compound & symmetry & case & method & surface energy [J/m2] \\
\hline
tetragonal Nb$_3$Si$_2$ & P4/mbm, #127 & (211) face & DFT-r2SCAN & 2.13 \\